When AgKF2 in P6_3/mmc ((11-20) biaxial strain, ε = -3%) is calculated with r2SCAN+D3(BJ), the mean atomic volume is 15.8 Å3/atom. We ran LDA on Mg3ZnO4 in Cmmm (-1% biaxial strain in the (001) plane) and found that its mean atomic volume is 9.1 Å3/atom.